At the PET-OMAD-S (machine-learned potential) level, LiSbTe2 (space group R-3m) shows a volume of 27.3 Å³ per atom.